reaction step from Al(CH3)3* and MoF6* to Al(CH3)3F* and MoF5* on the Mo(111) facet | harmonic transition-state theory on r²SCAN+rVV10//rev-vdW-DF2 (remark: the same calculation in rev-vdW-DF2 missed its lab check on barriers; the path may rise further; only an estimate, as no saddle converged; further bonds break past the saddle) | log10 of the backward rate constant in site⁻¹ s⁻¹ at 300 °C and unit coverages 1.1
the reaction Ru(Cp)* + O* → Ru(cyclo[CCHCHCHCH])* + OH* on Ru(0001) | harmonic transition-state theory on RPBE//rev-vdW-DF2 (remark: an adsorbate's ring lies on the surface, and has nearly left its metal) | log10 of the backward rate constant in site⁻¹ s⁻¹ at 300 °C and unit coverages 5.8
elementary step SiH2Cl2* → SiH2Cl* + Cl* on NiSi(111) (Ni/Si termination, CO precoverage 8.6 nm⁻²), 1.16 nm² surface supercell | harmonic transition-state theory on RPBE//rev-vdW-DF2 (remark: the surface itself rearranges; the layer rearranges into a higher form than its reference, and a lower one may exist; the barrier may be too high, as the path starts above the reactants' lowest state) | log10 of the backward rate constant in site⁻¹ s⁻¹ at 300 °C and unit coverages -19.3
dissociation of adsorbed Ir(CH2CHCH2)3 into adsorbed Ir(CH2CHCH2)2(CH2CCH2) and H on CH3C-precovered Ir(111) (5.0 CH3C per nm²), 1.61 nm² surface supercell | harmonic transition-state theory on RPBE//rev-vdW-DF2 (remark: the barrier may be too low, as DFT didn't follow the whole path) | log10 of the backward rate constant in site⁻¹ s⁻¹ at 300 °C and unit coverages 9.9
elementary step COH* → OH* + C* on the Al/Cu-terminated (101) surface of θ-CuAl2 | harmonic transition-state theory on optB88-vdW//rev-vdW-DF2 (remark: the same calculation in rev-vdW-DF2 missed its lab check on barriers; the surface itself rearranges; a lower minimum than the products' lies just after the saddle) | log10 of the backward rate constant in site⁻¹ s⁻¹ at 300 °C and unit coverages -1.9
AlH(CH3)2 + RuF5 → AlH(CH3)2F + RuF4 reaction with all species adsorbed on Al/Ru-terminated RuAl(110) | harmonic transition-state theory on r²SCAN+rVV10//rev-vdW-DF2 (remark: the same calculation in rev-vdW-DF2 missed its lab check on barriers; the energy of spin polarization is rev-vdW-DF2's; close to its periodic image, so may depend on the cell's size; only an estimate, as no saddle converged; the slab's lower magnetic state isn't used) | log10 of the backward rate constant in site⁻¹ s⁻¹ at 300 °C and unit coverages -2.2
reaction SiH3Cl* → SiH3* + Cl* on Si-terminated IrSi(011) (axes b < a < c) precovered with 4.4 PF3 per nm², 1.57 nm² surface supercell | harmonic transition-state theory on RPBE//rev-vdW-DF2 (remark: an adsorbed state may be short-lived; only an estimate, as no saddle converged) | log10 of the backward rate constant in site⁻¹ s⁻¹ at 300 °C and unit coverages 1.9
the reaction SiCl3N(C(CH3)(NCH3))(CH3)* → SiCl2N(C(CH3)(NCH3))(CH3)* + Cl* on Co/Si-terminated CoSi2(110) | harmonic transition-state theory on RPBE//rev-vdW-DF2 (remark: the saddle is mainly another motion than the bond's breaking) | log10 of the backward rate constant in site⁻¹ s⁻¹ at 300 °C and unit coverages -1.3 | base-10 logarithm of the reactive sticking coefficient at 300 °C -22.8